YbNi4Ga in No. 65
functional: DFT (r2SCAN)
mean Bader basin volume (Yb): 14.6 Å³
mean Bader basin volume (Ni): 13.4 Å³
mean Bader basin volume (Ga): 13.9 Å³